First-principles data

According to r2SCAN+D3(BJ), ordered PtSe₀.₅S₁.₅ in P-3m1, #164 has an E_f of -0.49 eV atom⁻¹.
At the SOGGA level, the (010) surface plane of ordered Cd₀.₆Zn₀.₄Se₀.₂Te₀.₈ in Imm2, #44 (film 8.8 angstroms in thickness) shows an electron affinity (EA) of 3.95 eV.